DFT results

Within r²SCAN, orthorhombic Nb$_{4}$Al in Fmmm is found to have a ΔH$_{f}$ of -0.12 eV atom⁻¹.